Calculated properties

At the DFT-PBEsol level, a (001) slab of karrooite (magnesium dititanate) (5.1 Å thick) (remark: doubtful: it includes the strain energy of another functional's geometry) shows a surface energy per unit area of 1.4 J/m^2.
At the DFT-PBEsol level, monoclinic CoNiGeSi(001) surface in P2_1/m (17.5 Å thick) shows a surface energy per unit area of 2.0 J/m^2.
At the DFT-PBE level, the (100) surface of VMoNi4 in C2/m (8.4 Å film) shows a surface energy per unit area of 2.3 J/m^2.
At the MACE-MPA-0+D3(BJ) (machine-learned potential) level, a (001) slab of monoclinic ScAlO3 (scandium aluminate) in C2/m (12.8 Å thick) shows a surface energy per unit area of 1.3 J/m^2.